Relaxed structures from a DFT study of Mg on Zn's site at the perfect screw dislocation in ZnS (F-43m)

They can include metastable forms and reference structures, such as a clean host or a free molecule. Learned potentials proposed many of the starting structures, and made any amorphous part.

The defect in the dipole's cell (MgS288Zn287, charge -2), relaxed in r2SCAN:
576
Lattice="20.1315 -18.6379 1.9058 19.5898 18.6379 -1.9058 0 0 15.2456" pbc="T T T"
Zn 27.186 9.745 -0.752
Zn 24.976 6.64 -0.657
Zn 13.947 9.658 -0.679
S 24.979 8.972 -0.606
S 13.949 11.985 -0.627
S 22.778 5.85 -0.541
Zn 18.36 6.574 -0.529
S 18.363 8.907 -0.536
Zn 20.558 9.705 -0.513
S 20.549 12.036 -0.396
Zn 16.138 12.772 -0.434
Zn 22.744 12.835 -0.434
S 16.103 15.096 -0.187
S 22.696 15.164 -0.205
Zn 18.282 15.904 -0.134
S 1.88 -0.383 0.162
Zn 4.061 0.425 0.213
Zn 37.174 0.352 0.242
S 34.989 -0.456 0.329
Zn 11.919 -2.743 0.395
S 8.472 -0.35 0.407
S 4.03 2.75 0.441
Zn 32.722 3.442 0.63
Zn 6.222 3.535 0.616
S 29.737 -3.499 0.676
Zn 30.495 0.345 0.733
S 6.223 5.864 0.665
Zn 29.676 -5.824 0.827
S 30.514 2.677 0.834
S 32.711 5.781 0.778
Zn 8.433 6.607 0.887
Zn 28.295 6.615 1.016
Zn 10.638 9.691 0.969
Zn 9.796 -5.761 1.119
S 10.656 2.68 1.064
S 12.853 5.779 1.126
S 28.289 8.95 1.126
Zn 10.636 0.349 1.166
S 26.083 5.871 1.236
S 15.057 8.883 1.24
S 7.592 -6.557 1.304
Zn 12.864 3.441 1.27
Zn 26.079 3.543 1.283
Zn 15.055 6.551 1.283
Zn 23.867 9.738 1.316
S 9.807 -3.431 1.355
S 28.326 -0.403 1.419
S 17.286 2.682 1.444
S 19.472 5.813 1.383
Zn 21.667 6.612 1.367
S 21.669 8.944 1.386
Zn 17.252 9.671 1.367
Zn 31.824 -2.757 1.545
S 23.889 2.752 1.454
Zn 19.477 3.481 1.488
S 17.247 12.001 1.468
S 23.86 12.07 1.45
Zn 19.437 12.802 1.523
Zn 5.294 -2.664 1.634
S 15.132 -0.459 1.572
S 21.738 -0.383 1.735
Zn 17.314 0.351 1.657
Zn 23.918 0.426 1.675
Zn 21.578 15.937 1.729
S 19.394 15.129 1.75
S 19.66 -3.511 2.061
Zn 15.254 -2.764 2.073
Zn 21.842 -2.701 2.083
S 5.168 -0.357 2.102
S 38.302 -0.416 2.117
Zn 0.766 0.39 2.089
S 26.284 -3.451 2.223
Zn 19.748 -15.157 2.316
S 17.517 -6.638 2.344
Zn 19.706 -5.838 2.287
S 13.085 -3.558 2.307
Zn 33.843 0.312 2.286
Zn 7.344 0.445 2.315
S 17.556 -15.955 2.362
S 19.743 -12.825 2.424
Zn 21.938 -12.028 2.438
S 21.94 -9.696 2.422
Zn 17.522 -8.968 2.442
S 24.131 -6.57 2.359
Zn 28.472 -2.662 2.382
Zn 15.324 -12.086 2.525
Zn 24.138 -8.903 2.492
Zn 13.105 -5.872 2.547
Zn 26.335 -5.787 2.475
S 31.668 -0.52 2.495
S 33.831 2.653 2.505
S 7.334 2.766 2.533
S 15.327 -9.754 2.572
S 28.56 -9.696 2.685
Zn 31.605 6.578 2.711
S 30.777 -6.617 2.773
Zn 29.402 3.476 2.783
S 9.54 5.814 2.823
Zn 10.904 -8.919 2.856
Zn 9.539 3.477 2.925
S 29.4 5.813 2.891
S 11.745 8.902 2.904
S 10.903 -6.585 2.979
Zn 11.748 6.569 3.008
Zn 13.95 9.652 3.136
Zn 27.185 9.744 3.059
Zn 32.975 -5.883 3.181
Zn 6.474 -5.782 3.242
S 11.807 -0.519 3.217
S 13.971 2.65 3.208
S 27.2 2.743 3.16
S 16.164 5.779 3.205
Zn 24.975 6.639 3.155
S 24.978 8.971 3.206
S 13.952 11.979 3.192
Zn 27.21 0.415 3.348
Zn 16.166 3.444 3.329
S 22.777 5.849 3.27
Zn 18.36 6.574 3.282
S 18.363 8.907 3.275
Zn 20.557 9.705 3.298
S 32.962 -3.568 3.436
Zn 8.595 -2.619 3.409
Zn 13.981 0.307 3.428
S 20.59 2.719 3.406
Zn 22.78 3.519 3.357
S 20.549 12.036 3.415
Zn 16.14 12.77 3.38
Zn 22.743 12.836 3.377
S 6.421 -3.447 3.492
Zn 35.129 -2.761 3.648
S 18.441 -0.418 3.593
S 25.028 -0.364 3.594
Zn 20.624 0.391 3.619
S 16.105 15.093 3.63
S 22.697 15.164 3.606
Zn 18.283 15.904 3.679
Zn 18.547 -2.736 3.944
S 16.37 -3.545 3.998
S 22.966 -3.476 4.015
S 1.88 -0.382 3.973
Zn 4.061 0.425 4.025
Zn 25.154 -2.669 4.08
S 34.994 -0.457 4.142
Zn 37.178 0.352 4.054
S 20.862 -15.919 4.209
S 20.82 -6.603 4.205
Zn 16.406 -5.868 4.246
Zn 23.014 -5.805 4.244
Zn 11.918 -2.744 4.207
S 8.471 -0.351 4.218
Zn 16.437 -15.193 4.289
Zn 23.053 -15.121 4.256
S 23.049 -12.789 4.346
Zn 18.63 -12.064 4.336
S 18.634 -9.731 4.346
Zn 20.828 -8.934 4.321
S 4.03 2.751 4.252
S 16.435 -12.858 4.415
S 25.249 -9.67 4.414
S 14.218 -6.654 4.441
S 27.452 -6.563 4.415
S 29.676 -3.451 4.407
Zn 32.723 3.444 4.443
Zn 6.222 3.536 4.427
Zn 25.247 -12.002 4.463
Zn 14.216 -8.981 4.491
Zn 30.497 0.345 4.546
S 6.224 5.866 4.476
Zn 27.456 -8.899 4.564
Zn 29.659 -5.782 4.621
S 30.516 2.678 4.647
S 32.712 5.782 4.59
S 12.01 -9.725 4.731
Zn 8.434 6.611 4.699
Zn 28.293 6.611 4.825
Zn 10.635 9.711 4.776
Zn 9.796 -5.762 4.93
S 10.655 2.68 4.875
S 12.854 5.778 4.941
S 28.289 8.947 4.936
Zn 10.636 0.349 4.977
S 26.085 5.857 5.04
S 7.591 -6.558 5.115
Zn 12.864 3.44 5.083
Zn 26.088 3.524 5.077
Zn 15.056 6.549 5.096
S 15.059 8.88 5.054
Zn 23.867 9.739 5.127
S 9.807 -3.432 5.166
S 19.472 5.813 5.194
Zn 21.666 6.612 5.178
S 21.669 8.944 5.196
Zn 17.254 9.67 5.18
Zn 31.789 -2.741 5.34
S 28.329 -0.366 5.273
S 17.285 2.681 5.256
S 23.892 2.748 5.262
Zn 19.476 3.482 5.299
S 17.249 11.999 5.281
S 23.86 12.071 5.261
Zn 19.438 12.802 5.335
Zn 5.294 -2.663 5.445
S 15.131 -0.459 5.383
S 21.74 -0.384 5.544
Zn 17.314 0.35 5.468
Zn 23.922 0.423 5.485
Zn 21.579 15.937 5.541
S 19.396 15.128 5.562
S 19.663 -3.511 5.87
Zn 15.253 -2.765 5.885
Zn 21.847 -2.703 5.891
S 5.168 -0.356 5.914
S 38.304 -0.417 5.93
Zn 0.767 0.39 5.901
S 26.282 -3.449 6.037
Zn 19.749 -15.156 6.127
Zn 19.707 -5.837 6.098
S 13.084 -3.559 6.118
Zn 33.844 0.311 6.097
Zn 7.344 0.446 6.126
S 17.557 -15.955 6.173
S 19.744 -12.824 6.235
Zn 21.939 -12.027 6.249
S 21.941 -9.695 6.234
S 17.518 -6.638 6.155
S 24.132 -6.569 6.171
Zn 28.457 -2.623 6.151
Zn 15.324 -12.086 6.337
Zn 17.523 -8.967 6.254
Zn 24.139 -8.902 6.303
Zn 26.335 -5.784 6.289
S 31.668 -0.516 6.309
S 33.832 2.653 6.316
S 7.334 2.768 6.344
S 15.327 -9.754 6.384
Zn 13.104 -5.873 6.358
S 28.561 -9.692 6.497
Zn 31.606 6.58 6.522
S 30.768 -6.594 6.569
Zn 29.401 3.481 6.595
S 9.541 5.816 6.634
Zn 10.903 -8.92 6.667
Zn 9.54 3.479 6.737
S 29.4 5.818 6.702
S 11.742 8.911 6.71
S 10.903 -6.587 6.79
Zn 11.747 6.576 6.818
Zn 13.948 9.656 6.946
Zn 27.185 9.744 6.868
Zn 32.969 -5.875 6.99
S 11.807 -0.519 7.029
S 13.972 2.65 7.02
S 27.195 2.764 6.976
S 16.165 5.778 7.018
Zn 24.976 6.637 6.956
S 24.979 8.969 7.013
S 13.95 11.982 6.999
Zn 6.474 -5.782 7.053
Zn 16.167 3.443 7.141
S 22.778 5.849 7.079
Zn 18.36 6.573 7.094
S 18.364 8.906 7.087
Zn 20.558 9.705 7.11
S 32.948 -3.561 7.235
Zn 8.595 -2.619 7.22
Zn 13.982 0.307 7.24
Zn 27.203 0.442 7.178
S 20.591 2.718 7.216
Zn 22.782 3.518 7.163
S 20.55 12.036 7.228
Zn 16.138 12.771 7.19
Zn 22.744 12.836 7.189
S 6.421 -3.447 7.303
S 18.441 -0.418 7.403
S 25.026 -0.359 7.409
Zn 20.624 0.39 7.427
S 16.106 15.093 7.436
S 22.697 15.164 7.417
Zn 35.118 -2.763 7.458
Zn 18.283 15.904 7.489
S 16.371 -3.545 7.808
S 22.966 -3.475 7.825
Zn 18.548 -2.736 7.753
S 1.88 -0.382 7.785
Zn 4.062 0.426 7.836
Zn 25.154 -2.664 7.895
Zn 37.177 0.352 7.866
S 20.863 -15.919 8.02
S 20.821 -6.602 8.017
Zn 11.918 -2.744 8.018
S 34.993 -0.457 7.954
S 8.472 -0.35 8.029
Zn 16.438 -15.192 8.101
Zn 23.053 -15.12 8.067
Zn 18.631 -12.064 8.147
Zn 20.829 -8.934 8.132
Zn 16.406 -5.867 8.057
Zn 23.015 -5.803 8.056
S 4.03 2.752 8.063
S 16.435 -12.857 8.226
S 23.049 -12.788 8.157
S 18.634 -9.731 8.157
S 25.25 -9.668 8.226
S 27.452 -6.558 8.227
S 29.664 -3.433 8.196
Zn 6.222 3.537 8.238
Zn 25.248 -12.001 8.274
Zn 14.217 -8.98 8.302
S 14.218 -6.653 8.253
Zn 32.724 3.446 8.254
S 6.224 5.867 8.287
Zn 27.457 -8.895 8.375
Zn 29.657 -5.764 8.425
Zn 30.489 0.353 8.358
S 32.713 5.785 8.401
S 12.01 -9.723 8.542
S 30.515 2.685 8.459
Zn 8.434 6.612 8.51
Zn 28.294 6.617 8.635
Zn 10.633 9.718 8.583
Zn 9.796 -5.762 8.741
S 10.656 2.681 8.687
S 12.854 5.78 8.749
S 28.289 8.952 8.747
Zn 10.636 0.349 8.788
S 7.591 -6.558 8.926
Zn 12.864 3.442 8.894
Zn 26.078 3.547 8.885
S 26.083 5.874 8.85
Zn 15.056 6.551 8.907
S 15.058 8.883 8.864
Zn 23.869 9.737 8.937
S 9.807 -3.432 8.977
S 19.474 5.813 9.006
Zn 21.669 6.611 8.988
S 21.67 8.943 9.008
Zn 17.254 9.67 8.991
Zn 31.777 -2.739 9.142
S 28.324 -0.354 9.09
S 17.287 2.681 9.067
S 23.889 2.753 9.072
Zn 19.479 3.481 9.11
S 17.249 12 9.091
S 23.861 12.07 9.072
Zn 19.438 12.802 9.146
S 15.132 -0.459 9.194
Zn 5.295 -2.663 9.257
Zn 17.315 0.35 9.28
Zn 23.915 0.427 9.295
S 21.735 -0.383 9.355
S 19.396 15.128 9.372
Zn 21.579 15.937 9.352
S 19.661 -3.511 9.681
Zn 15.255 -2.764 9.695
Zn 21.844 -2.702 9.699
S 5.168 -0.356 9.725
S 38.303 -0.417 9.742
Zn 0.766 0.39 9.713
S 26.283 -3.445 9.847
Zn 19.75 -15.156 9.938
Zn 19.707 -5.837 9.909
S 13.085 -3.558 9.93
Zn 33.843 0.312 9.907
Zn 7.344 0.446 9.938
S 17.558 -15.955 9.984
S 19.744 -12.824 10.046
S 21.941 -9.694 10.045
S 17.518 -6.637 9.966
S 24.132 -6.568 9.983
Zn 28.46 -2.614 9.964
Zn 15.325 -12.084 10.148
Zn 21.939 -12.027 10.06
Zn 17.523 -8.967 10.065
Zn 24.139 -8.9 10.115
Zn 26.335 -5.78 10.101
S 31.665 -0.512 10.117
S 33.833 2.655 10.127
S 15.328 -9.753 10.195
Zn 13.105 -5.872 10.17
S 7.334 2.768 10.155
S 28.561 -9.69 10.308
Zn 31.608 6.584 10.333
S 30.763 -6.587 10.376
Zn 29.401 3.491 10.404
S 9.541 5.816 10.444
Zn 10.904 -8.917 10.478
Zn 9.54 3.479 10.548
S 29.401 5.827 10.513
S 11.742 8.912 10.516
S 10.904 -6.584 10.601
Zn 11.747 6.577 10.627
Zn 27.186 9.746 10.681
Zn 32.966 -5.873 10.797
S 11.808 -0.518 10.84
S 13.972 2.651 10.831
S 27.189 2.794 10.78
S 16.166 5.779 10.829
Zn 24.976 6.642 10.772
S 24.979 8.973 10.827
Zn 13.947 9.659 10.756
S 13.948 11.986 10.808
Zn 6.474 -5.782 10.864
S 22.779 5.85 10.891
Zn 18.361 6.573 10.905
S 18.364 8.906 10.899
Zn 20.559 9.704 10.921
S 32.955 -3.558 11.031
Zn 8.595 -2.619 11.031
Zn 27.181 0.48 10.965
S 20.592 2.718 11.029
Zn 16.168 3.444 10.952
Zn 22.782 3.52 10.976
S 20.55 12.035 11.039
Zn 16.138 12.771 11
Zn 22.744 12.835 11
S 6.422 -3.447 11.115
Zn 13.982 0.308 11.051
S 18.441 -0.418 11.216
S 25.019 -0.353 11.216
Zn 20.624 0.39 11.24
S 16.106 15.094 11.245
S 22.697 15.163 11.229
Zn 35.123 -2.761 11.265
Zn 18.283 15.904 11.299
S 16.371 -3.544 11.62
S 22.96 -3.474 11.634
Zn 18.548 -2.736 11.565
S 1.88 -0.382 11.597
Zn 4.062 0.425 11.648
Zn 25.147 -2.662 11.7
Zn 37.174 0.351 11.678
S 20.863 -15.919 11.832
S 20.82 -6.603 11.828
Zn 11.919 -2.743 11.829
S 34.989 -0.457 11.765
S 8.472 -0.35 11.841
Zn 16.439 -15.192 11.911
Zn 23.053 -15.12 11.878
Zn 20.829 -8.934 11.943
Zn 16.407 -5.867 11.868
Zn 23.014 -5.803 11.867
S 4.03 2.751 11.875
S 16.436 -12.857 12.037
S 23.049 -12.789 11.969
Zn 18.632 -12.064 11.958
S 18.634 -9.731 11.968
S 25.25 -9.669 12.037
S 27.451 -6.559 12.038
S 29.664 -3.427 12.001
Zn 6.222 3.536 12.05
Zn 25.247 -12.001 12.085
Zn 14.218 -8.978 12.114
S 14.219 -6.651 12.064
Zn 32.73 3.454 12.063
S 6.224 5.866 12.099
Zn 27.456 -8.894 12.186
Zn 29.653 -5.75 12.233
Zn 30.497 0.373 12.156
S 32.716 5.79 12.212
S 30.523 2.702 12.266
Zn 8.434 6.611 12.321
S 12.012 -9.719 12.354
Zn 28.295 6.619 12.449
Zn 10.636 9.713 12.391
S 10.656 2.681 12.497
Zn 9.796 -5.76 12.553
Zn 10.636 0.35 12.6
S 12.853 5.78 12.559
S 28.29 8.953 12.56
S 7.592 -6.556 12.738
Zn 12.864 3.442 12.704
Zn 26.079 3.549 12.704
S 26.083 5.876 12.666
Zn 15.055 6.552 12.718
S 15.057 8.884 12.674
S 9.807 -3.431 12.789
S 19.474 5.813 12.818
Zn 21.669 6.611 12.801
S 21.67 8.943 12.82
Zn 17.253 9.671 12.802
Zn 23.868 9.738 12.75
Zn 31.785 -2.755 12.933
S 28.314 -0.272 12.861
S 17.287 2.682 12.879
S 23.89 2.754 12.886
Zn 19.479 3.481 12.923
S 17.247 12.001 12.902
S 23.861 12.07 12.884
S 15.132 -0.458 13.006
Zn 19.437 12.802 12.957
Zn 5.294 -2.664 13.068
Zn 17.315 0.351 13.092
Zn 23.916 0.429 13.106
S 21.736 -0.383 13.168
S 19.394 15.128 13.184
Zn 21.578 15.936 13.163
S 19.661 -3.51 13.493
Zn 15.255 -2.764 13.507
Zn 21.844 -2.702 13.511
S 5.168 -0.357 13.536
Zn 0.766 0.39 13.524
S 38.303 -0.417 13.553
Zn 19.748 -15.157 13.75
Zn 19.707 -5.837 13.721
S 13.085 -3.557 13.741
S 26.255 -3.453 13.653
Zn 33.834 0.305 13.719
Zn 7.344 0.445 13.749
S 17.556 -15.956 13.796
S 17.518 -6.637 13.778
S 24.128 -6.574 13.795
S 19.743 -12.825 13.858
Zn 21.938 -12.029 13.872
S 21.939 -9.697 13.857
Zn 17.524 -8.966 13.876
Zn 24.137 -8.905 13.926
Zn 26.328 -5.779 13.908
Mg 28.508 -2.526 13.901
S 31.649 -0.522 13.922
S 33.828 2.649 13.938
Zn 15.328 -12.082 13.959
S 15.329 -9.751 14.006
Zn 13.106 -5.871 13.981
S 7.334 2.767 13.967
S 28.562 -9.692 14.118
Zn 31.608 6.584 14.145
S 30.768 -6.592 14.182
Zn 29.407 3.488 14.217
Zn 10.905 -8.917 14.29
S 9.541 5.815 14.256
S 29.402 5.824 14.326
S 11.742 8.909 14.329
S 10.904 -6.584 14.413
Zn 9.539 3.478 14.359
Zn 11.747 6.574 14.438
Zn 32.968 -5.867 14.608
S 13.972 2.651 14.642
S 27.192 2.797 14.605
S 16.165 5.779 14.639
Zn 6.474 -5.782 14.676
S 11.808 -0.518 14.651
S 32.955 -3.552 14.844
Zn 8.595 -2.619 14.843
Zn 27.185 0.488 14.784
S 20.592 2.719 14.841
Zn 16.167 3.444 14.763
Zn 22.782 3.52 14.79
S 6.421 -3.447 14.927
Zn 13.982 0.308 14.862
S 18.441 -0.418 15.028
S 25.024 -0.353 15.03
Zn 35.124 -2.761 15.074
Zn 20.624 0.39 15.053
S 16.371 -3.544 15.432
Zn 18.548 -2.736 15.377
S 22.955 -3.475 15.452
Zn 25.138 -2.668 15.506
S 20.862 -15.92 15.643
S 20.819 -6.604 15.64
Zn 16.435 -15.195 15.723
Zn 23.053 -15.121 15.69
Zn 16.407 -5.867 15.68
Zn 23.013 -5.805 15.678
S 16.434 -12.859 15.849
S 23.048 -12.79 15.78
Zn 18.63 -12.065 15.77
S 18.633 -9.732 15.78
S 25.249 -9.672 15.848
Zn 20.828 -8.935 15.755
S 27.455 -6.564 15.848
Zn 25.247 -12.004 15.896
Zn 14.218 -8.978 15.925
S 14.219 -6.652 15.876
Zn 27.455 -8.9 15.997
S 12.012 -9.72 16.166
